First-principles data

LiRuF₄ (#14) by r²SCAN => hole effective mass along [001] 11 m0, hole effective mass along b 12 m0